## IrRh$_5$Sn$_8$ [P-1, triclinic]
PBEsol results
volumetric mass density: 10.02 g/cm3
nearest-neighbor distance averaged over all atoms: 2.656 Å
lattice parameter a: 6.640 Å
lattice constant b: 6.774 Å
cell length c: 6.779 Å
mean nearest-neighbour (NN) distance of rhodium for a coordination number of 8: 2.737 Å

## Ti$_3$InAl$_2$ [P4/mmm, tetragonal], (1 1 0) slab, 6.1 Å film
r2SCAN+SOC results
surface energy: 1.69 J m⁻²

## lithium orthoniobate [I-43m, cubic], substitutional Sr on the Nb site, 1 in 4
PBEsol results
calculated largest eigenvalue gap in the neighborhood of the Fermi level: 3.642 eV
calculated gap between the highest occupied and lowest unoccupied levels: 0.000 eV

## Cu$_2$In$_3$Ga [P-4m2, tetragonal], neutral In antisite on the Ga site, 24-atom cell
PBEsol results
average DOS within approximately ±0.4 eV of the Fermi level: 0.311 states/eV per atom

## Hf2Au8Zn [C2/m], neutral Au-on-Hf antisite, 33-atom cell
r2SCAN results
average DOS within approximately ±0.4 eV of the Fermi level: 0.299 states/eV per atom

## MgPtIn, film, in (110) orientation,, about 11 Å thick, with Ga for the outermost In
HISS+SOC results
calculated energy gap: 0.00 eV

## Ni$_6$SbTe$_2$ [I4mm, tetragonal]
HSE06 results
remark: doubtful: it includes the strain energy of another functional's geometry
formation energy per atom: -0.22 eV/atom

## Zr$_3$IrRh$_2$Zn$_3$ [P-62m, hexagonal], (10-10) slab, 18.8 Å film
vdW-DF3-opt1 results
remark: doubtful: it includes the strain energy of another functional's geometry
surface energy: 2.06 J m⁻²

## Mg$_3$Zn$_3$S$_5$Se [Cm, monoclinic], neutral S vacancy (site 2 of 3), 36-atom cell
HSE06 results
average outward relaxation of the first-neighbor shell around the defect: -0.255 Å
maximum atomic displacement in the host lattice: 0.487 Å

## Hf$_4$TiCN$_4$ [I4/m, tetragonal], neutral Ti antisite on the Hf site, 30-atom cell
PBEsol results
average DOS within approximately ±0.4 eV of the Fermi level: 0.333 states/eV per atom

## Y$_2$CuTe [Cmcm, orthorhombic], (1 1 0) slab, 7.9 Å film
LDA results
vacuum work function: 3.28 eV

## La$_2$Rh$_2$Ga [Cmce, orthorhombic], (1 1 0) slab, 10.1 Å film
r2SCAN results
vacuum work function: 3.08 eV

## Zn$_3$SSe$_2$ [Cc, monoclinic], substitutional I on the S site, 1 in 6
PET-OMat-S+D3(BJ) (machine-learned potential) results
ΔE$_{sub}$: 1.35 eV

## TlMnSbI6 [P312], (11-20) surface, 11.3 Å film
r2SCAN+rVV10 results
largest local magnetic moment (spin contribution): 4.593 μ_B

## YCoIn$_5$ [P4/mmm, tetragonal], neutral In antisite on the Y site, 28-atom cell, from the pure elements
PET-OMat-S (machine-learned potential) results
E$_f$: 2.72 eV

## Ag$_5$CuSn$_2$ [Fmm2, orthorhombic], neutral Ag vacancy (site 2 of 5), 32-atom cell
PBEsol results
average DOS within approximately ±0.4 eV of the Fermi level: 0.287 states/eV per atom

## AgLiCdSiSe$_3$S [P1, triclinic]
HSE06 results
formation energy per atom: -0.74 eV/atom

## Fr$_2$LiAlF$_6$ [P-3m1, trigonal]
HSE06 results
calculated largest eigenvalue gap in the neighborhood of the Fermi level: 8.425 eV
calculated gap between the highest occupied and lowest unoccupied levels: 8.425 eV

## Ca$_2$Mg$_{10}$AlGa$_3$ [C2, monoclinic]
LDA results
calculated energy gap: 0.00 eV

## SrCaAu$_2$Sn$_2$ [P-3m1, trigonal], (11-20) slab, 7.2 Å film
LDA results
remark: doubtful: it includes the strain energy of another functional's geometry
surface energy: 1.12 J m⁻²

## Mn$_2$CoAl [F-43m, cubic], substitutional Ag on the Mn site (next to 4 Al and 4 Mn), 25% Ag
optB88-vdW results
remark: doubtful: the moment doesn't fit the electron count, so bands are partly filled on this k-mesh
cell spin magnetic moment: 10.69 μ_B
largest local magnetic moment (spin contribution): 3.048 μ_B

## NbW2MoSe8 [Cm], neutral W vacancy (site 1 of 2), 24-atom cell
r2SCAN+SOC results
average DOS within approximately ±0.4 eV of the Fermi level: 0.150 states/eV per atom

## TiTaO$_4$ [P2$_1$/c, monoclinic]
PBEsol results
formation energy per atom: -2.93 eV/atom

## CoAs$_2$O$_6$ [P-31m, trigonal], (10-11) slab, 12.1 Å film
PBEsol results
remark: not the ground state
surface energy: 0.90 J m⁻²